Simulation summary

r²SCAN gives Li₂OsSi (No. 216) a density ρ of 7.98 g/cc, an E_coh of 4.19 eV/atom and a DOS at the Fermi level of 0.29 per eV per atom.

r2SCAN+rVV10 predicts that ScNbTe₄ (No. 164) has a density ρ of 6.38 g/cc, a formation energy ΔEcp relative to the most competing phases of 106 meV atom⁻¹, an E_coh of 4.28 eV/atom and a DOS at the Fermi level of 0.55 per eV per atom.

r²SCAN gives NaLi₂LaAs₂ (No. 164) a density ρ of 4.38 g/cc, a formation energy ΔEcp relative to the most competing phases of -14 meV atom⁻¹ and an E_coh of 3.44 eV/atom.

r²SCAN predicts that CaLu₂C₆ (No. 139) has a density ρ of 6.34 g/cc, an E_coh of 6.50 eV/atom and a DOS at the Fermi level of 0.20 per eV per atom.

r²SCAN gives LiAuSn (No. 194) a density ρ of 9.23 g/cc, a formation energy ΔEcp relative to the most competing phases of -1 meV atom⁻¹, an E_coh of 3.18 eV/atom and a DOS at the Fermi level of 0.26 per eV per atom.

vdW-DF3-opt2 gives CsNb₂Te₄ (No. 25) a density ρ of 5.94 g/cc, a formation energy ΔEcp relative to the most competing phases of 23 meV atom⁻¹ and a DOS at the Fermi level of 0.57 per eV per atom.

r²SCAN gives Ba₇Be₂O₆Te₃ (No. 166) a density ρ of 4.83 g/cc, a formation energy ΔEcp relative to the most competing phases of 41 meV atom⁻¹ and an E_coh of 5.13 eV/atom.

r²SCAN gives Rb₂As₃ (No. 69) a density ρ of 3.67 g/cc, a formation energy ΔEcp relative to the most competing phases of -28 meV atom⁻¹ and an E_coh of 2.57 eV/atom.

r2SCAN+rVV10 gives BaSiF₆ (barium silicofluoride) (No. 166) a density ρ of 4.53 g/cc, a formation energy ΔEcp relative to the most competing phases of -183 meV atom⁻¹ and an E_coh of 5.44 eV/atom. In experiments on it, the density is 4.28 g/cm³ (294 K).

r²SCAN gives ScPt2Al (P63/mmc) a density ρ of 11.31 g/cc, a formation energy ΔEcp relative to the most competing phases of 15 meV atom⁻¹, an E_coh of 5.99 eV/atom and a DOS at the Fermi level of 0.64 per eV per atom.

r2SCAN+rVV10 predicts that PdSi3P4 (P-43m) has a density ρ of 3.59 g/cc and an E_coh of 4.33 eV/atom.

r2SCAN+rVV10 gives Tl₄ZnBr₂Cl₄ (No. 31) a density ρ of 6.05 g/cc, a formation energy ΔEcp relative to the most competing phases of 11 meV atom⁻¹ and an E_coh of 2.94 eV/atom.

r²SCAN predicts that Pd₃Pt₅P (No. 63) (non-spin-polarized) has a density ρ of 16.34 g/cc, an E_coh of 5.11 eV/atom and a DOS at the Fermi level of 0.842 per eV per atom.

r²SCAN gives Li₂BiInS₄ (No. 15) a density ρ of 4.73 g/cc and an E_coh of 3.40 eV/atom.

r2SCAN+rVV10 gives TcAlSi (No. 129) a density ρ of 6.36 g/cc, a formation energy ΔEcp relative to the most competing phases of -135 meV atom⁻¹ and an E_coh of 5.75 eV/atom.

r2SCAN+rVV10 predicts that rocksalt lanthanum monophosphide (No. 225) has a density ρ of 5.09 g/cc, a formation energy ΔEcp relative to the most competing phases of -237 meV atom⁻¹, an E_coh of 5.71 eV/atom and a DOS at the Fermi level of 0.02 per eV per atom. In experiments on it, the density is 5.22 g/cm³ and the cohesive energy is 1050 kJ/mol (heats of formation).

r²SCAN gives AlNbN2 (P63/mmc) a density ρ of 6.50 g/cc and an E_coh of 6.29 eV/atom.

r²SCAN predicts that YCuS₂ (No. 62) has a density ρ of 4.34 g/cc, a formation energy ΔEcp relative to the most competing phases of -8 meV atom⁻¹ and an E_coh of 5.08 eV/atom.

r²SCAN gives Na₅CaGeSb (No. 187) a density ρ of 2.55 g/cc, a formation energy ΔEcp relative to the most competing phases of 52 meV atom⁻¹ and an E_coh of 2.16 eV/atom.

r2SCAN+rVV10 gives Li2BeF4 (Pnma) a density ρ of 2.64 g/cc, a formation energy ΔEcp relative to the most competing phases of -4 meV atom⁻¹ and an E_coh of 4.88 eV/atom.

r²SCAN gives KNbMoO₆ (No. 8) a density ρ of 3.86 g/cc, a formation energy ΔEcp relative to the most competing phases of 43 meV atom⁻¹ and an E_coh of 5.79 eV/atom.

r2SCAN+rVV10 predicts that Hg₂GeSe₄ (No. 7) has a density ρ of 7.08 g/cc, a formation energy ΔEcp relative to the most competing phases of -13 meV atom⁻¹ and an E_coh of 2.62 eV/atom. In the lab, Hg2GeSe4 (low-temperature tetragonal, I-4) shows a density of 7.223 g/cm³ (298 K, calculated from lattice parameters, X-ray).

r²SCAN predicts that Li₄TiGe₃B₄O₁₆ (No. 3) has a density ρ of 3.46 g/cc and an E_coh of 5.71 eV/atom.

rev-vdW-DF2 predicts that Na3HO (P63mc) has a density ρ of 1.79 g/cc.

r2SCAN+rVV10 gives CsScS₂ (No. 194) a density ρ of 3.95 g/cc, a formation energy ΔEcp relative to the most competing phases of -33 meV atom⁻¹ and an E_coh of 4.80 eV/atom.

r²SCAN predicts that LaRu₂Ge₂ (No. 139) has a density ρ of 8.58 g/cc, a formation energy ΔEcp relative to the most competing phases of -128 meV atom⁻¹ and a DOS at the Fermi level of 0.38 per eV per atom.

r²SCAN predicts that LiSi₂N₃ (No. 36) has a density ρ of 3.00 g/cc and an E_coh of 5.54 eV/atom.

r²SCAN gives LaPaO₄ (No. 166) a density ρ of 8.48 g/cc, a formation energy ΔEcp relative to the most competing phases of -139 meV atom⁻¹ and an E_coh of 7.60 eV/atom.

r2SCAN+rVV10 gives Li2MgSiTe4 (I-42m) a density ρ of 4.00 g/cc, a formation energy ΔEcp relative to the most competing phases of 27 meV atom⁻¹ and an E_coh of 3.19 eV/atom.

PBEsol gives LiNiAlSi (No. 216) a density ρ of 4.29 g/cc and a DOS at the Fermi level of 0.21 per eV per atom.

r2SCAN+rVV10 predicts that SiClF2 (P-1) has a density ρ of 2.23 g/cc, a formation energy ΔEcp relative to the most competing phases of 42 meV atom⁻¹ and an E_coh of 4.53 eV/atom.

r²SCAN gives YAuIn (No. 189) a density ρ of 9.74 g/cc, a formation energy ΔEcp relative to the most competing phases of -75 meV atom⁻¹, an E_coh of 4.18 eV/atom and a DOS at the Fermi level of 0.34 per eV per atom.